At the ωB97M-V//ωB97X-D3(BJ) level, the gas-phase electron-impact dissociative ionization IrO2Br + e⁻ → O⁺ + IrOBr + 2e⁻ (remark: not checked against measurements) shows a thermochemical threshold Eth(0 K) of 18.50 eV.

At the PBE0-D3(BJ)//ωB97X-D3(BJ) level, the gas-phase dissociative electron attachment e⁻ + WF5(OSiMe3) → WF5 + OSiMe3⁻ (remark: not checked against measurements) shows a thermochemical threshold Eth(0 K) of 1.90 eV.

At the ωB97M-V//ωB97X-D3(BJ) level, the gas-phase dissociative ionization e⁻ + CoCp(CO)(N2) → CoCp(CO)⁺ + N2 + 2 e⁻ (remark: not checked against measurements; a ground state's spin is unsure) shows a thermochemical threshold Eth(0 K) of 7.26 eV.

According to PBE0-D3(BJ)//ωB97X-D3(BJ), the HOPO2OH⁺ + H + 2e⁻ channel in electron ionization of gaseous H3PO4 (parent molecule: phosphoric acid) (remark: not checked against measurements) has a thermochemical threshold Eth(0 K) of 15.31 eV.

According to ωB97M-V//ωB97X-D3(BJ), the gas-phase ion-pair dissociation e⁻ + NbOCl3 → NbCl3⁺ + O⁻ + e⁻ (remark: not checked against measurements) has a thermochemical threshold Eth(0 K) of 13.93 eV.

At the CCSD(T)//ωB97X-D3(BJ) level, the gas-phase dissociative ionization e⁻ + AsH2Me → AsHMe + H⁺ + 2 e⁻ (remark: not checked against measurements) shows a thermochemical threshold Eth(0 K) of 16.69 eV.

According to B2GP-PLYP-D3(BJ)//ωB97X-D3(BJ), the gas-phase dissociative ionization e⁻ + GaMe(AsH3) → GaMe⁺ + AsH3 + 2 e⁻ (remark: not checked against measurements) has a thermochemical threshold Eth(0 K) of 7.90 eV.

According to B2GP-PLYP-D3(BJ)//ωB97X-D3(BJ), the gas-phase ion-pair formation e⁻ + SiF(OMe)3 → SiF(OMe)2⁺ + OCH3⁻ + e⁻ (remark: not checked against measurements) has a thermochemical threshold Eth(0 K) of 10.62 eV.

According to B2GP-PLYP-D3(BJ)//ωB97X-D3(BJ), the gas-phase dissociative ionization e⁻ + Al(iBu)Cl2 → AlCl2 + iBu⁺ (rearranged) + 2 e⁻ (remark: not checked against measurements) has a thermochemical threshold Eth(0 K) of 9.82 eV.

At the B2GP-PLYP-D3(BJ)//ωB97X-D3(BJ) level, the dissociation of an isolated CH3CF3 molecule into CF3CH2 and H⁻ upon capture of a free electron (parent molecule: 1,1,1-trifluoroethane) (remark: not checked against measurements) shows a thermochemical threshold Eth(0 K) of 3.90 eV.

At the CCSD(T)//ωB97X-D3(BJ) level, the NO2⁺ + O + 2e⁻ channel in electron ionization of gaseous NO3 (parent molecule: the neutral radical of the nitrato ligand) (remark: not checked against measurements) shows a thermochemical threshold Eth(0 K) of 11.50 eV.

At the PBE0-D3(BJ)//ωB97X-D3(BJ) level, the gas-phase dissociative electron attachment e⁻ + GaH2(OiPr) → GaH(OiPr)⁻ + H (remark: not checked against measurements) shows a thermochemical threshold Eth(0 K) of 1.72 eV.

At the PBE0-D3(BJ)//ωB97X-D3(BJ) level, the gas-phase ion-pair dissociation e⁻ + SiHFClI → SiFClI⁺ + H⁻ + e⁻ (remark: not checked against measurements) shows a thermochemical threshold Eth(0 K) of 10.98 eV.

At the r²SCAN-D4//ωB97X-D3(BJ) level, the Ir(NH2)⁻ + F dissociation channel of electron attachment to an isolated IrF(NH2) molecule (remark: not checked against measurements; a ground state's spin is unsure) shows a thermochemical threshold Eth(0 K) of 3.96 eV.

At the PBE0-D3(BJ)//ωB97X-D3(BJ) level, the gas-phase dissociative ionization e⁻ + tBuOH → tBu + OH⁺ + 2 e⁻ (parent molecule: tert-butanol) shows a thermochemical threshold Eth(0 K) of 16.78 eV.

According to ωB97M-V//ωB97X-D3(BJ), the gas-phase dissociative electron attachment e⁻ + InMe2(OH2) → InMe2⁻ + H2O (remark: not checked against measurements) has a thermochemical threshold Eth(0 K) of -0.93 eV.